{"formula": "Nb3MoMn8", "sg": "P1", "xc": "DFT (r2SCAN)", "states at the Fermi level [per eV per atom]": 0.77}
{"formula": "ZnNiTe", "sg": "R3m", "xc": "r2SCAN+rVV10", "remark": "metallic, and in good metals electrons carry most of the heat", "bulk over shear modulus": 2.26, "longitudinal sound speed [km/s]": 3.21, "transverse sound speed [km/s]": 1.69, "mean sound speed [km/s]": 1.89, "Debye temperature [K]": 210, "minimum lattice thermal conductivity [W/(m K)]": 0.51}